Computed values

| Compound | Symmetry | Theory | Result |
|---|---|---|---|
| orthorhombic RuPdZnSn | Pmmm, No. 47 | r2SCAN meta-GGA | mean net atomic charge of Ru from Bader analysis -0.55 e; mean net atomic charge of Pd from Bader analysis -0.57 e; mean net atomic charge of Zn from Bader analysis 0.47 e; mean net atomic charge of Sn from Bader analysis 0.65 e |
| rhombohedral Na₂InNpCl₆ | R3, No. 146 | r2SCAN+rVV10 | distance between the nearest sodium and chlorine atoms 2.72 Å; distance between the nearest neptunium and chlorine atoms 2.75 Å; distance between the nearest indium and chlorine atoms 3.07 Å |
| HfZnAl | P63/mmc | r2SCAN meta-GGA | ε_2 at 0.5 eV excluding the intraband (Drude) term 17; ε_2 at 0.75 eV excluding the intraband (Drude) term 17; ε_2 at 1 eV excluding the intraband (Drude) term 20; ε_2 at 1.25 eV excluding the intraband (Drude) term 21; ε_2 at 1.5 eV excluding the intraband (Drude) term 21; ε_2 at 2 eV excluding the intraband (Drude) term 19 |
| triclinic C₃₀H₃₂N₂ | P1̄, No. 2 | r2SCAN+rVV10 | shear modulus 4.2 GPa; Young's modulus of elasticity 11.1 GPa; ν 0.33; density ρ 1.23 g/cm3; B 10.7 GPa; universal anisotropy 6.8 |
| monoclinic Ba₄PbTeBr₂ | P2/m, No. 10 | r2SCAN+rVV10 | solar absorptance of an opaque sample 76 %; visible light transmittance of a 10 nm film 64 %; bandwidth of hyperbolic dispersion 0.00 eV; avg. Im ε_inter for λ from 800 to 2500 nm 5.5 |
| orthorhombic La₃Ga₂Si | Pnma, No. 62 | r2SCAN meta-GGA | gallium 4p occupation number per atom 2.2; occupied Ga 4p band centre relative to E_F -1.59 eV; silicon 3p occupation number per atom 2.8; occupied Si 3p band centre relative to E_F -2.71 eV |
| cubic La₄AsS₃ | Pm3̄m, No. 221 | r2SCAN+rVV10 | mean net atomic charge of La from Bader analysis 1.60 e; mean net atomic charge of As from Bader analysis -1.80 e; mean net atomic charge of S from Bader analysis -1.54 e |
| monoclinic SrYNiSe₃ | C2/m, No. 12 | r2SCAN meta-GGA | distance between the nearest nickel and selenium atoms 2.42 Å; distance between the nearest yttrium and selenium atoms 2.83 Å; distance between the nearest strontium and selenium atoms 3.12 Å |
| Li2CuPuCl8 | P-1 | r2SCAN+U+rVV10 | distance between the nearest copper and chlorine atoms 2.30 Å; distance between the nearest lithium and chlorine atoms 2.45 Å; distance between the nearest plutonium and chlorine atoms 2.57 Å |
| tetragonal CuNiFeF₆ | P4₂nm, No. 102 | r2SCAN+U | computed E_g^dir 0.33 eV |
| LaZnAl | Imma | r2SCAN meta-GGA | bandwidth of hyperbolic dispersion 0.00 eV; avg. Im ε_inter for λ from 800 to 2500 nm 47 |
| La7Co2Zn2 | Cmmm | r2SCAN meta-GGA | formation energy from the elements -0.05 eV per atom |